{"formula": "YZnPb", "sg": "P6₃/mmc, no. 194", "xc": "r²SCAN", "net spin moment [μB/atom]": 0.00}